Calculated properties

HISS gives a Si dangling bond (backed by one Ge, one O and one Si) with added OH near the interface of HfO2/SiO2 on Si0.5Ge0.5(001) strained to Si (0.4 Å deep in Si0.5Ge0.5 from interface 4, the bottom (001) face of Si0.5Ge0.5 in contact with SiO2) (remark: one site in one model; the site was built around H, so may be tight; a lower structure may be missing; not checked against measurements) a passivation reaction energy (negative if exothermic) exchanging atoms with O2 molecules and H2 molecules at a Fermi level at mid-gap of Si0.5Ge0.5 of -5.04 eV and a ΔE_pass for H2O → 1/2 H2 passivation (exothermic < 0), E_F at midgap of Si0.5Ge0.5 of -2.28 eV.